DFT results

Mo(110), with half a layer of O in threefold hollows (2×1) versus methylated amorphous SiO2 (a model of SiOCH), with 2.8 Si-CH3 and 1.4 OH per nm², initial uptake of tricarbonyl(2,3-dimethylbutadiene)ruthenium with no inhibitor, precursor at 10 Pa; transition-state theory on rev-vdW-DF2//r2SCAN+rVV10 (no better than guessing on published processes) (remark: this method missed its lab check on sticking probabilities; first steps on ideal surfaces, not a film's selectivity; one patch of a glass that a learned potential made; the slab may have a lower form; this approach missed its lab check on selectivity; uptake on O-covered Mo may be too high; uptake on SiOCH may be too low); log10 of the uptake rate on O-covered Mo over that on SiOCH (150 °C): 14.3